Calculated properties

r2SCAN gives LaAg3Al4O12 (Im-3) a volume of 10.0 Å³ per atom.
r2SCAN gives molybdenum boride (MoB2) (C2/m, monoclinic) a formation energy of -0.19 eV per atom. Experimentally, MoB2 (hexagonal, P6/mmm) has a formation enthalpy of -96.3 kJ/mol (298 K).
r2SCAN gives vanadium molybdenum oxide (VMoO5) (Pnma, orthorhombic) (remark: the magnetic order is undecided) a net magnetic moment of 0.14 μB per atom.
r2SCAN gives Ni3CuGa6 intermetallic (P3m1, trigonal) a net magnetic moment of 0.00 μB per atom.
r2SCAN predicts that cesium hafnium nitride (Cs2Hf12N15) (C2/m, monoclinic) has a density of 10.55 g/cm³, an energy above competing phases of 30 meV/atom, a cohesive energy of 6.88 eV/atom and a states at Fermi level of 0.12 per eV per atom.
r2SCAN+U+rVV10 predicts that cobalt oxide (Co5O8) (P-3m1, trigonal) has a calculated band gap of 0.81 eV.
r2SCAN predicts that Re3Co (P63/mmc) has a largest atomic moment of 0.83 μB, a magnetisation of 0.14 T, a size of the spin polarisation at Fermi level of 41 % and a lead of parallel spins over the best other order of 11 meV per magnetic atom.
HSE06 predicts that sodium copper molybdenum oxide (Na7CuMo4O16) (P2/m, monoclinic) has a calculated band gap of 2.97 eV.
vdW-DF-cx gives TaSiSb (P4/nmm, tetragonal) (remark: with spin-orbit coupling) an energy above competing phases of 46 meV/atom.
RPBE predicts that the (100) surface of RhTe2 (C2/m) (remark: on (100), next to Rh and Te) has a barrier to splitting gaseous H2 in RPBE of 0.75 eV, a transition-state energy for splitting H2 in RPBE of 0.75 eV and an energy of H2's fragments side by side in RPBE of 0.30 eV.
r2SCAN gives sodium yttrium bromide (Na3YBr6) (P21/c, monoclinic) a formation energy of -1.94 eV per atom.
r2SCAN predicts that a (104) slab of yttrium nickel silicide (YNi2Si2) (I4/mmm, tetragonal) (spin-unpolarized) has a surface energy of 1.72 J/m².
r2SCAN predicts that a (100) slab of Sc2WAl3 intermetallic (P4332, cubic) has a surface energy of 1.68 J/m².
r2SCAN+U predicts that a (110) slab of tungsten oxide (WO2) (P21, monoclinic) (remark: may be polar) has a surface energy of 1.64 J/m².
r2SCAN predicts that Co8Pt16BP3 (P4mm, tetragonal) has a density of 15.52 g/cm³, an energy above competing phases of 72 meV/atom, a cohesive energy of 5.38 eV/atom and a states at Fermi level of 0.45 per eV per atom.
r2SCAN predicts that manganese titanium oxide (MnTi7O16) (P-1, triclinic) has a volume of 10.1 Å³ per atom.